gas-phase reaction SiF3(NiPr2) → SiHF3 + iPrN=CMe2 by CCSD(T)//PBE0-D3(BJ) (remark: not checked against measurements) → single-step enthalpy barrier at 298 K 285.2 kJ mol⁻¹
protolytic elimination of HCl from MoOCl₄ + HCOOH to form MoO(HCOO)Cl₃ in the gas phase by r²SCAN-D4//ωB97X-D3(BJ) (remark: the same calculation in ωB97M-V missed its lab check on activation energies; the saddle lies below the separated products) → ΔH‡ (298 K, singlet path, vs. separated reactants) -8.6 kJ mol⁻¹
formation of MoH(OH)F₄ from MoOF₄ and H₂ via gas-phase addition by PW6B95-D3(BJ)//ωB97X-D3(BJ) (remark: not checked against measurements) → ΔH‡ (298 K, singlet path, vs. separated reactants) 226.0 kJ mol⁻¹
the gas-phase reaction Al(CH2CHCH2)(N(CH3)2)2 → AlH(CH2CHCH2)(N(CH3)2) + CH3NCH2 by CCSD(T)//PBE0-D3(BJ) (remark: the same calculation in ωB97M-V missed its lab check on main-group barriers) → single-step activation enthalpy at 298 K 173.2 kJ mol⁻¹
gas-phase reaction BHF2 → BF + HF by rev-vdW-DF2//PBE0-D3(BJ) (remark: the same calculation in ωB97M-V missed its lab check on main-group barriers) → single-step activation enthalpy at 298 K 389.1 kJ mol⁻¹
formation of V(OH)Cl₄ from VOCl₃ and HCl via gas-phase addition by r²SCAN-D4//ωB97X-D3(BJ) (remark: not checked against measurements) → ΔH‡ (298 K, singlet path, vs. separated reactants) 82.3 kJ mol⁻¹
the gas-phase reaction In(NMe2)3 → InH(NMe2)2 + MeN=CH2 by r²SCAN-D4//PBE0-D3(BJ) (remark: not checked against measurements) → single-step enthalpy barrier at 298 K 140.5 kJ mol⁻¹
formation of GeCl and SiH₃Cl from GeCl₂ and SiH₃ via gas-phase abstraction by r²SCAN-D4//ωB97X-D3(BJ) (remark: the same calculation in ωB97M-V missed its lab check on activation energies; the saddle lies below the separated products) → Δ‡H at 298 K (doublet PES, referenced to separated reactants) -46.0 kJ mol⁻¹